Simulation summary

According to DFT (LDA), HfSeTe in P3m1, trigonal has a DOS within ~0.2 eV of E_F of 0.250 states/eV per atom and a ⟨v_F⟩ of 4.700 10⁵ m/s. According to WC, MoZrTi2Si4 in Pmmm, orthorhombic (same cell size and shape as HfZrTi2Si4) has a DOS within ~0.2 eV of E_F of 0.594 states/eV per atom. At the PW91 level, Co2HfSi2 in I4/mmm shows a DOS within ~0.2 eV of E_F of 0.506 states/eV per atom. At the DFT-PBE level, LiCuF2 in P4/mmm (remark: doubtful) shows a DOS within ~0.2 eV of E_F of 0.167 states/eV per atom. At the WC level, FeCo2 in P-6m2, hexagonal shows a DOS within ~0.2 eV of E_F of 1.645 states/eV per atom, an electron spin polarization in an energy window around E_F of 20.05 % and a maximum local spin moment of 1.594 Bohr magnetons. According to DFT (LDA), CrPtAs in P-62m, hexagonal (remark: doubtful) has a DOS within ~0.2 eV of E_F of 0.285 states/eV per atom and an electron spin polarization in an energy window around E_F of 24.74 %. According to DFT-r2SCAN, LuGa3Te4 in I422, tetragonal has a DOS within ~0.2 eV of E_F of 0.325 states/eV per atom. According to optB88-vdW, BaCrSb2 in I4/mmm, tetragonal (at 6 gigapascals) has a DOS within ~0.2 eV of E_F of 0.685 states/eV per atom and a maximum local spin moment of 3.018 Bohr magnetons. At the vdW-DF level, HfTaC2 in P-4m2 (-2% biaxial strain in the (100) plane) shows a DOS within ~0.2 eV of E_F of 0.346 states/eV per atom, a ⟨v_F⟩ of 5.764 10⁵ m/s, a strain energy of 11.07 meV per atom and a mean biaxial stress (tension positive) of -5.644 GPa. At the DFT-r2SCAN level, Ta6CN2 in P312 shows a DOS within ~0.2 eV of E_F of 0.277 states/eV per atom. At the DFT-PBEsol level, HfNb3Si4 in Pm, monoclinic shows a DOS within ~0.2 eV of E_F of 0.531 states/eV per atom. At the DFT-PBEsol level, Ru3Ni in Pmmm (+2% biaxial strain in the (001) plane, other dimensions held) shows a DOS within ~0.2 eV of E_F of 1.257 states/eV per atom, a ⟨v_F⟩ of 3.671 10⁵ m/s, a strain energy of 21.23 meV per atom and a mean biaxial stress (tension positive) of 13.28 GPa. According to DFT-PBE, TiNbP2 in P-6m2, hexagonal (at 6 gigapascals) has a DOS within ~0.2 eV of E_F of 0.656 states/eV per atom and a ⟨v_F⟩ of 3.731 10⁵ m/s. At the DFT-r2SCAN level, ordered CoGa0.5Al0.5 in P4/mmm, tetragonal (uniaxial [110] strain of +3%) shows a DOS within ~0.2 eV of E_F of 0.487 states/eV per atom and a ⟨v_F⟩ of 2.370 10⁵ m/s. According to DFT-PBE, Sr4AuInN2 in Amm2 (+3.6% uniaxial strain along [100]) has a DOS within ~0.2 eV of E_F of 0.258 states/eV per atom, a strain energy of 6.872 meV per atom and a longitudinal stress in uniaxial tension (+) or compression (−) of 2.407 GPa. According to DFT-r2SCAN, Al3Sn in I4/mmm, tetragonal (remark: doubtful: it relaxed to a cell whose proportions differ from the given one's by over 8%) has a DOS within ~0.2 eV of E_F of 0.418 states/eV per atom and a ⟨v_F⟩ of 13.32 10⁵ m/s.